First-principles data

β-Si3N4 (P63/m), interstitial Fe, charge 0, spin 1, about S6 symmetry, nucleus: Fe with 6 N at 2.47 to 2.48 Å and 6 Si at 2.77 Å, part of the defect and with the most spin; HSE06 (remark: transition-metal guests' couplings missed their lab check; the orbital term is left out, and may be large); isotropic ⁵⁷Fe hyperfine coupling a -83.9 MHz; axial ⁵⁷Fe hyperfine coupling b (A∥ = a + 2b) -1.21 MHz